Relaxed structures from a DFT study of Al on Cd's site at the Te core of the Frank partial of interstitial type in CdTe (F-43m)

They can include metastable forms and reference structures, such as a clean host or a free molecule. Learned potentials proposed many of the starting structures, and made any amorphous part.

The defect in the dipole's cell (AlCd311Te312, charge +1), relaxed in r2SCAN:
624
Lattice="24.1519 -24.6526 0.0031 23.9229 24.6526 -0.1369 0 0 18.5481" pbc="T T T"
Cd 41.663 2.281 -0.11
Te 33.54 3.319 -0.062
Cd 35.856 5.045 -0.059
Te 19.855 7.136 -0.052
Te 28.035 7.087 -0.08
Cd 22.582 8.012 -0.067
Cd 30.713 8.101 -0.105
Te 22.669 10.864 -0.088
Cd 25.363 11.793 -0.102
Cd 17.406 12.191 -0.067
Te 27.929 -15.625 -0.03
Cd 30.613 -14.759 -0.014
Te 14.68 -12.534 0.005
Te 30.628 -11.945 -0.022
Te 22.633 -11.826 -0.027
Cd 17.248 -11.272 -0.012
Cd 33.396 -11.335 -0.02
Cd 25.302 -10.85 -0.028
Te 9.509 -9.492 0.004
Te 33.356 -8.486 -0.023
Te 17.359 -8.423 -0.007
Cd 12.048 -8.152 0.006
Te 25.338 -8.011 -0.028
Cd 36.133 -7.937 -0.011
Cd 19.934 -7.17 -0.022
Cd 28.041 -7.108 -0.026
Te 12.208 -5.309 0.026
Te 36.085 -5.061 0.03
Te 19.96 -4.307 -0.018
Te 28.1 -4.258 -0.022
Cd 30.841 -3.424 -0.014
Cd 22.638 -3.31 -0.023
Te 22.607 -0.452 -0.026
Te 30.853 -0.539 0.014
Cd 17.03 0.323 -0.045
Cd 33.581 0.354 -0.009
Cd 25.332 0.458 -0.017
Te 17.003 3.328 0.028
Te 25.3 3.311 -0.041
Cd 28.026 4.229 -0.046
Cd 19.739 4.254 -0.024
Te 11.843 8.563 0.036
Cd 14.684 8.781 -0.015
Te 14.626 11.648 -0.033
Cd 11.801 5.813 0.317
Cd 37.745 1.983 1.088
Cd 40.506 -1.369 2.007
Te 8.074 1.55 2.023
Te 43.129 -2.341 2.113
Cd 13.71 -1.041 2.1
Cd 45.508 2.392 2.128
Cd 24.159 23.222 2.134
Te 40.241 -5.804 2.185
Cd 42.991 -5.147 2.168
Te 15.998 -4.687 2.232
Cd 8.099 -1.243 2.202
Te 40.362 1.414 2.202
Cd 5.373 2.412 2.198
Te 12.847 4.112 2.24
Te 37.399 4.517 2.239
Cd 39.96 5.763 2.151
Te 32.097 7.183 2.213
Cd 26.658 8.013 2.238
Cd 34.556 8.677 2.163
Te 26.721 10.866 2.215
Te 34.684 11.528 2.187
Cd 21.367 11.864 2.232
Cd 29.387 11.887 2.197
Te 21.406 14.702 2.204
Te 29.451 14.749 2.183
Cd 24.095 15.598 2.194
Cd 16.083 16.035 2.222
Cd 32.027 15.975 2.171
Te 24.106 18.433 2.165
Cd 26.753 19.406 2.176
Te 24.223 -23.262 2.27
Te 21.396 -19.447 2.29
Te 29.203 -19.439 2.274
Cd 24.013 -18.418 2.287
Te 16.007 -16.072 2.309
Te 31.925 -15.754 2.288
Te 23.962 -15.595 2.289
Cd 18.604 -14.91 2.298
Cd 26.619 -14.635 2.283
Te 34.683 -12.341 2.324
Te 18.653 -12.076 2.302
Cd 13.283 -11.753 2.322
Te 26.634 -11.807 2.291
Cd 21.263 -10.931 2.293
Cd 29.332 -10.93 2.296
Te 37.425 -9.04 2.301
Te 13.415 -8.907 2.344
Te 21.309 -8.082 2.294
Te 29.362 -8.096 2.295
Cd 15.94 -7.551 2.275
Cd 32.113 -7.356 2.293
Cd 23.98 -7.083 2.293
Te 8.205 -5.831 2.281
Te 32.14 -4.489 2.304
Te 24.024 -4.233 2.29
Cd 18.555 -3.397 2.297
Cd 26.733 -3.317 2.298
Te 2.888 -2.405 2.292
Te 18.477 -0.509 2.284
Te 26.741 -0.462 2.299
Cd 29.469 0.436 2.328
Cd 21.19 0.47 2.283
Te 21.154 3.331 2.292
Te 29.431 3.301 2.274
Cd 23.897 4.224 2.28
Cd 32.131 4.279 2.252
Cd 15.638 4.597 2.272
Cd 7.699 6.096 2.281
Te 23.951 7.077 2.253
Te 15.83 7.511 2.287
Cd 18.587 8.221 2.268
Te 18.636 11.078 2.252
Cd 13.338 12.751 2.288
Cd 10.793 -4.601 2.36
Cd 34.923 -3.815 2.365
Te 10.892 -1.762 2.436
Te 34.891 -0.877 2.355
Cd 10.535 9.493 2.39
Cd 37.072 0.024 4.007
Te 39.063 -2.042 4.335
Cd 44.413 -1.418 4.435
Cd 25.509 -22.233 4.545
Cd 38.916 -4.826 4.504
Te 6.845 -2.244 4.532
Te 4.011 1.444 4.485
Te 44.305 1.39 4.456
Te 41.393 5.077 4.478
Cd 11.777 5.483 4.453
Te 35.956 7.913 4.481
Cd 30.713 8.105 4.53
Cd 38.486 9.27 4.49
Te 22.673 10.863 4.549
Te 30.755 10.983 4.516
Cd 25.367 11.793 4.534
Cd 33.284 12.331 4.499
Te 25.421 14.639 4.51
Te 17.368 14.999 4.541
Cd 28.082 15.629 4.503
Cd 20.112 15.704 4.521
Te 20.131 18.524 4.486
Te 28.103 18.475 4.481
Cd 22.811 19.413 4.487
Te 22.896 22.243 4.453
Te 25.304 -19.412 4.597
Cd 20.08 -18.524 4.615
Cd 27.935 -18.433 4.597
Te 20.008 -15.713 4.617
Te 27.924 -15.617 4.6
Cd 30.609 -14.762 4.59
Cd 22.634 -14.653 4.612
Te 14.689 -12.537 4.628
Te 30.629 -11.945 4.611
Te 22.633 -11.822 4.614
Cd 33.387 -11.299 4.641
Cd 17.244 -11.244 4.608
Cd 25.303 -10.85 4.611
Te 9.486 -9.472 4.634
Te 33.356 -8.46 4.62
Te 17.335 -8.393 4.593
Te 25.34 -8.01 4.613
Cd 36.139 -7.932 4.625
Cd 19.926 -7.181 4.609
Cd 28.044 -7.107 4.617
Cd 6.783 -5.079 4.599
Te 19.964 -4.317 4.596
Te 28.099 -4.258 4.619
Cd 14.687 -3.952 4.628
Cd 30.842 -3.427 4.622
Cd 22.64 -3.309 4.604
Cd 4.16 -1.37 4.601
Te 22.612 -0.452 4.593
Cd 17.109 0.422 4.624
Cd 33.577 0.356 4.632
Cd 25.336 0.458 4.611
Cd 41.65 2.279 4.553
Cd 8.984 2.358 4.558
Te 25.305 3.311 4.598
Te 33.541 3.322 4.575
Te 16.961 3.371 4.589
Cd 28.029 4.231 4.591
Cd 19.722 4.257 4.601
Cd 35.854 5.055 4.579
Te 8.971 5.159 4.607
Te 19.856 7.138 4.588
Te 28.037 7.089 4.555
Cd 22.585 8.01 4.573
Te 11.837 8.322 4.637
Cd 14.644 8.75 4.59
Te 14.594 11.612 4.605
Cd 17.375 12.167 4.566
Cd 12.02 -8.132 4.67
Te 12.129 -5.292 4.738
Te 36.09 -5.055 4.668
Te 14.588 -1.09 4.69
Te 30.851 -0.54 4.654
Te 11.728 1.766 4.938
Cd 11.569 -1.092 5.069
Cd 37.73 1.99 5.679
Cd 40.509 -1.371 6.649
Te 40.238 -5.804 6.822
Cd 42.987 -5.146 6.807
Te 43.133 -2.341 6.755
Te 7.674 1.384 6.81
Te 40.327 1.409 6.848
Cd 45.573 2.385 6.755
Cd 39.953 5.771 6.789
Te 32.094 7.184 6.85
Cd 34.551 8.682 6.8
Te 34.673 11.532 6.818
Cd 29.385 11.881 6.836
Te 21.407 14.698 6.838
Te 29.442 14.739 6.824
Cd 24.097 15.597 6.826
Cd 32.015 15.967 6.818
Te 24.121 18.432 6.8
Cd 26.771 19.413 6.796
Cd 24.169 23.241 6.76
Te 24.298 -23.241 6.886
Te 21.402 -19.455 6.927
Te 29.209 -19.395 6.924
Cd 24.015 -18.422 6.915
Te 16.001 -16.064 6.948
Te 31.91 -15.709 6.923
Te 23.972 -15.598 6.926
Cd 18.597 -14.897 6.929
Cd 26.629 -14.638 6.926
Te 34.69 -12.389 6.934
Te 18.641 -12.061 6.929
Cd 13.286 -11.786 6.948
Te 26.635 -11.809 6.93
Cd 21.257 -10.927 6.932
Cd 29.336 -10.94 6.933
Te 37.421 -9.043 6.937
Te 21.301 -8.078 6.93
Te 29.367 -8.103 6.933
Cd 15.967 -7.618 6.941
Cd 32.113 -7.345 6.941
Cd 23.973 -7.08 6.928
Te 8.156 -5.849 6.945
Te 16.087 -4.763 6.927
Te 32.146 -4.481 6.944
Te 24.012 -4.229 6.928
Cd 18.602 -3.385 6.916
Cd 26.723 -3.315 6.935
Te 2.895 -2.398 6.903
Cd 8.078 -1.428 6.95
Te 18.54 -0.505 6.919
Te 26.73 -0.46 6.938
Cd 21.233 0.478 6.916
Cd 5.074 2.455 6.88
Te 21.148 3.339 6.92
Te 29.43 3.3 6.912
Cd 23.89 4.226 6.913
Cd 32.131 4.279 6.889
Te 37.398 4.51 6.872
Cd 7.717 6.156 6.917
Te 23.956 7.078 6.891
Te 15.807 7.499 6.923
Cd 26.662 8.012 6.874
Cd 18.583 8.219 6.905
Cd 10.54 9.424 6.928
Te 26.72 10.864 6.853
Te 18.629 11.073 6.885
Cd 21.363 11.86 6.865
Cd 13.335 12.749 6.928
Cd 16.079 16.034 6.857
Te 13.431 -8.945 6.963
Cd 34.929 -3.804 7.002
Te 34.909 -0.864 6.989
Cd 29.46 0.435 6.966
Cd 15.909 4.553 6.981
Cd 10.691 -4.532 7.072
Te 12.977 4.726 7.109
Te 10.754 -1.761 7.58
Te 12.03 2.135 7.648
Cd 37.074 0.035 8.67
Te 14.535 -0.918 8.821
Cd 9.24 2.514 8.795
Te 39.055 -2.048 8.97
Cd 38.913 -4.832 9.144
Cd 44.432 -1.418 9.072
Te 44.322 1.39 9.069
Te 41.397 5.077 9.109
Te 35.958 7.907 9.112
Cd 38.482 9.274 9.133
Cd 33.283 12.33 9.139
Te 25.41 14.632 9.149
Cd 28.069 15.617 9.14
Te 20.143 18.534 9.12
Te 28.073 18.46 9.126
Cd 22.823 19.422 9.114
Te 22.92 22.25 9.086
Cd 25.455 -22.221 9.245
Te 25.293 -19.402 9.241
Cd 20.083 -18.521 9.246
Cd 27.924 -18.425 9.242
Te 20.004 -15.709 9.245
Cd 22.634 -14.659 9.243
Te 22.633 -11.826 9.246
Cd 25.302 -10.851 9.247
Te 25.337 -8.011 9.246
Cd 28.041 -7.107 9.248
Cd 14.66 -3.768 9.15
Cd 22.636 -3.309 9.25
Te 22.605 -0.451 9.25
Cd 17.053 0.321 9.242
Te 3.94 1.428 9.228
Cd 41.666 2.28 9.166
Te 25.3 3.312 9.233
Te 33.54 3.32 9.211
Cd 28.026 4.229 9.228
Cd 19.74 4.256 9.25
Cd 35.856 5.045 9.212
Te 9.05 5.246 9.228
Te 19.857 7.138 9.223
Te 28.035 7.088 9.195
Cd 22.583 8.01 9.207
Cd 30.712 8.103 9.169
Te 22.667 10.862 9.186
Te 30.755 10.982 9.155
Te 14.628 11.649 9.24
Cd 25.361 11.787 9.17
Cd 17.407 12.193 9.207
Te 17.383 15.021 9.177
Cd 20.129 15.716 9.156
Te 27.929 -15.612 9.251
Cd 30.62 -14.766 9.262
Te 14.679 -12.534 9.276
Te 30.631 -11.95 9.255
Cd 17.247 -11.271 9.259
Cd 33.397 -11.335 9.252
Te 9.489 -9.475 9.275
Te 33.357 -8.485 9.251
Te 17.356 -8.421 9.26
Cd 12.045 -8.18 9.288
Cd 36.134 -7.936 9.263
Cd 19.931 -7.168 9.25
Te 12.216 -5.348 9.312
Cd 6.753 -5.109 9.277
Te 36.086 -5.06 9.303
Te 19.957 -4.304 9.253
Te 28.099 -4.258 9.251
Cd 30.84 -3.424 9.259
Te 6.736 -2.284 9.31
Cd 4.072 -1.386 9.253
Te 30.852 -0.538 9.287
Cd 33.58 0.355 9.264
Cd 25.33 0.458 9.258
Te 17.007 3.329 9.303
Te 11.852 8.552 9.308
Cd 14.69 8.783 9.255
Cd 11.816 5.796 9.579
Cd 37.744 1.983 10.358
Cd 40.505 -1.369 11.276
Te 8.082 1.549 11.287
Cd 42.99 -5.148 11.441
Te 43.127 -2.342 11.378
Cd 13.718 -1.059 11.375
Cd 5.381 2.407 11.436
Cd 45.51 2.392 11.404
Cd 39.959 5.763 11.424
Cd 34.555 8.675 11.431
Te 34.682 11.525 11.449
Te 24.106 18.432 11.442
Cd 26.753 19.406 11.441
Cd 24.158 23.222 11.425
Te 24.226 -23.262 11.545
Cd 15.943 -7.558 11.547
Te 40.24 -5.805 11.459
Te 16.003 -4.696 11.502
Cd 8.106 -1.24 11.525
Te 40.36 1.414 11.475
Te 29.43 3.301 11.548
Te 12.847 4.107 11.526
Cd 32.131 4.277 11.525
Te 37.398 4.517 11.511
Cd 15.638 4.596 11.543
Te 5.052 5.208 11.545
Te 23.951 7.076 11.528
Te 32.096 7.182 11.486
Cd 26.658 8.012 11.513
Cd 18.586 8.22 11.541
Te 26.72 10.865 11.489
Te 18.635 11.077 11.526
Cd 21.366 11.864 11.506
Cd 29.387 11.885 11.474
Te 21.405 14.701 11.478
Te 29.45 14.746 11.458
Cd 24.094 15.597 11.467
Cd 16.081 16.033 11.495
Cd 32.027 15.971 11.462
Te 21.396 -19.446 11.567
Cd 24.014 -18.42 11.563
Te 16.006 -16.072 11.582
Te 31.926 -15.767 11.569
Te 23.962 -15.597 11.566
Cd 18.603 -14.91 11.57
Cd 26.618 -14.636 11.566
Te 34.682 -12.346 11.596
Te 18.651 -12.075 11.574
Cd 13.285 -11.766 11.599
Te 26.633 -11.807 11.568
Cd 21.262 -10.931 11.565
Cd 29.332 -10.93 11.567
Te 37.423 -9.042 11.575
Te 13.421 -8.922 11.625
Te 21.308 -8.082 11.565
Te 29.361 -8.097 11.568
Cd 32.112 -7.356 11.566
Cd 23.979 -7.083 11.566
Te 8.206 -5.836 11.589
Cd 10.799 -4.615 11.623
Te 32.14 -4.49 11.577
Te 24.024 -4.233 11.562
Cd 34.922 -3.815 11.639
Cd 18.558 -3.402 11.573
Cd 26.732 -3.317 11.571
Te 2.887 -2.407 11.598
Te 34.89 -0.877 11.627
Te 18.481 -0.512 11.579
Te 26.74 -0.462 11.573
Cd 29.469 0.436 11.602
Cd 21.193 0.469 11.564
Te 21.154 3.331 11.566
Cd 23.897 4.223 11.555
Cd 7.703 6.079 11.571
Te 15.83 7.509 11.56
Cd 13.337 12.749 11.56
Te 10.896 -1.773 11.723
Cd 10.534 9.488 11.651
Cd 37.07 0.025 13.278
Te 39.06 -2.043 13.604
Cd 44.39 -1.416 13.708
Te 4.023 1.437 13.741
Te 44.301 1.391 13.729
Cd 11.766 5.488 13.723
Te 22.87 22.238 13.725
Cd 25.51 -22.236 13.817
Cd 38.913 -4.827 13.777
Cd 9.018 2.316 13.801
Cd 41.645 2.28 13.827
Te 33.54 3.32 13.848
Cd 35.853 5.053 13.85
Te 41.39 5.078 13.752
Te 28.036 7.087 13.83
Te 35.955 7.911 13.751
Cd 22.584 8.011 13.847
Cd 30.713 8.1 13.804
Cd 38.486 9.265 13.765
Te 22.674 10.864 13.823
Te 30.754 10.977 13.792
Cd 25.368 11.796 13.806
Cd 17.371 12.163 13.839
Cd 33.29 12.307 13.77
Te 25.425 14.644 13.783
Te 17.364 14.995 13.815
Cd 28.086 15.64 13.771
Cd 20.108 15.7 13.795
Te 20.125 18.52 13.761
Te 28.113 18.492 13.755
Cd 22.803 19.408 13.759
Te 25.308 -19.416 13.874
Cd 20.076 -18.523 13.888
Cd 27.943 -18.449 13.876
Te 20.004 -15.712 13.891
Te 27.925 -15.632 13.878
Cd 30.604 -14.761 13.858
Cd 22.631 -14.653 13.885
Te 14.69 -12.543 13.907
Te 30.626 -11.946 13.884
Te 22.631 -11.822 13.888
Cd 33.385 -11.301 13.911
Cd 17.245 -11.248 13.882
Cd 25.3 -10.849 13.886
Te 9.501 -9.497 13.907
Te 33.355 -8.462 13.893
Te 17.338 -8.397 13.867
Cd 12.027 -8.14 13.946
Te 25.339 -8.01 13.887
Cd 36.137 -7.934 13.899
Cd 19.93 -7.185 13.883
Cd 28.043 -7.107 13.889
Cd 6.805 -5.092 13.908
Te 36.088 -5.057 13.941
Te 19.97 -4.321 13.87
Te 28.099 -4.258 13.892
Cd 14.704 -3.983 13.902
Cd 30.842 -3.428 13.896
Cd 22.644 -3.31 13.878
Cd 4.139 -1.371 13.903
Te 22.614 -0.454 13.873
Te 30.851 -0.541 13.927
Cd 17.111 0.432 13.911
Cd 33.578 0.355 13.905
Cd 25.338 0.457 13.887
Te 25.304 3.31 13.873
Te 16.958 3.373 13.866
Cd 28.03 4.229 13.866
Cd 19.723 4.257 13.875
Te 8.962 5.115 13.903
Te 19.855 7.138 13.862
Te 11.826 8.321 13.909
Cd 14.637 8.745 13.859
Te 14.589 11.607 13.879
Te 12.133 -5.294 14.013
Te 6.896 -2.201 13.985
Te 14.578 -1.12 13.978
Cd 11.598 -1.088 14.337
Te 11.755 1.759 14.251
Cd 37.726 1.991 14.952
Cd 40.496 -1.372 15.923
Te 43.118 -2.343 16.029
Cd 45.569 2.387 16.027
Cd 24.126 23.243 16.03
Te 40.232 -5.806 16.095
Cd 42.981 -5.148 16.081
Te 7.704 1.307 16.103
Te 40.323 1.409 16.121
Te 37.394 4.51 16.146
Cd 39.95 5.769 16.064
Te 32.094 7.18 16.124
Cd 26.659 8.009 16.149
Cd 34.554 8.672 16.075
Te 26.714 10.86 16.127
Te 34.678 11.521 16.093
Cd 21.362 11.857 16.139
Cd 29.38 11.87 16.111
Te 21.404 14.695 16.112
Te 29.425 14.729 16.098
Cd 24.094 15.59 16.1
Cd 32.018 15.881 16.095
Cd 16.076 16.031 16.131
Te 24.112 18.427 16.073
Cd 26.761 19.394 16.07
Te 24.296 -23.24 16.158
Te 21.4 -19.453 16.2
Cd 24.013 -18.422 16.187
Te 16 -16.065 16.224
Te 31.903 -15.709 16.195
Te 23.969 -15.599 16.199
Cd 18.594 -14.898 16.204
Cd 26.628 -14.64 16.198
Te 34.686 -12.388 16.207
Te 18.64 -12.062 16.205
Cd 13.287 -11.787 16.225
Te 26.634 -11.812 16.203
Cd 21.256 -10.928 16.207
Cd 29.333 -10.938 16.205
Te 37.418 -9.047 16.211
Te 13.435 -8.945 16.241
Te 21.302 -8.079 16.205
Te 29.365 -8.101 16.206
Cd 15.976 -7.628 16.218
Cd 32.113 -7.346 16.215
Cd 23.974 -7.08 16.203
Te 8.161 -5.925 16.22
Te 16.098 -4.772 16.207
Te 32.145 -4.481 16.217
Te 24.015 -4.23 16.203
Cd 18.611 -3.393 16.19
Cd 26.725 -3.316 16.209
Te 2.85 -2.412 16.17
Al 7.993 -1.319 16.234
Te 18.534 -0.511 16.197
Te 26.733 -0.461 16.213
Cd 29.463 0.434 16.24
Cd 21.23 0.477 16.192
Cd 5.041 2.408 16.152
Te 21.146 3.337 16.194
Te 29.43 3.299 16.186
Cd 23.889 4.224 16.187
Cd 32.132 4.276 16.163
Te 5.071 5.214 16.194
Cd 7.713 6.164 16.191
Te 23.953 7.076 16.165
Te 15.801 7.503 16.197
Cd 18.581 8.218 16.179
Cd 10.534 9.426 16.201
Te 18.627 11.072 16.159
Cd 13.332 12.747 16.202
Cd 10.663 -4.602 16.332
Cd 34.929 -3.804 16.277
Te 34.91 -0.864 16.263
Cd 15.913 4.56 16.257
Te 12.976 4.755 16.389
Te 10.486 -1.782 16.768
Te 12.046 2.169 16.959
Cd 37.072 0.036 17.948
Te 14.501 -0.918 18.08
Cd 9.272 2.485 18.134
Te 39.052 -2.048 18.25
Cd 44.413 -1.417 18.346
Te 44.319 1.392 18.34
Cd 38.912 -4.833 18.419
Cd 14.676 -3.761 18.424
Te 6.761 -2.223 18.403
Te 41.395 5.078 18.383
Te 35.957 7.906 18.392
Cd 38.481 9.274 18.409
Te 30.756 10.979 18.429
Cd 33.292 12.312 18.417
Te 25.417 14.64 18.423
Cd 28.076 15.633 18.421
Cd 20.126 15.713 18.43
Te 20.137 18.531 18.394
Te 28.086 18.484 18.4
Cd 22.817 19.418 18.389
Te 22.899 22.247 18.359
Cd 25.444 -22.219 18.52
Te 25.293 -19.401 18.512
Cd 20.081 -18.52 18.52
Cd 27.93 -18.441 18.508
Te 20.003 -15.708 18.52
Cd 22.632 -14.658 18.516
Cd 6.775 -5.109 18.514
Cd 4.029 -1.377 18.492
Te 3.939 1.432 18.519
Te 9.041 5.228 18.489
Te 17.381 15.019 18.45
